- Al/1T-ZrS2 monolayer with one upper-face S monovacancy (one Al atom, no substrate): r²SCAN+rVV10 (remark: this method missed its lab check) most favorable site energy, adatom on the perfect sheet as reference -0.25 eV
- single C atom on suspended graphene containing a Stone–Wales defect: r²SCAN+rVV10 (remark: barely checked against measurements; bonds of the sheet break open; new bonds form within the sheet) lowest-energy-site energy relative to adsorption on the pristine layer -5.29 eV